Computed values

1. PbSnSSe (Amm2), -3% uniaxial strain parallel to [100]: r2SCAN+rVV10 maximum distance from Se to its first-shell neighbors 2.982 angstrom, mean transverse strain ε_trans 0.980 %
2. CoPd (P3m1), +0.75% uniaxial strain parallel to [1-100]: DFT-PBEsol mean transverse strain ε_trans -0.219 %
3. ordered CaS₀.₅Se₀.₅ (P-6m2): PBE+D3(BJ) theoretical band gap 2.57 eV
4. AgPtAu₂ (P-6m2): LDA (VWN) electronic DOS in a window of about ±0.2 eV centered on the Fermi energy 0.342 states/eV per atom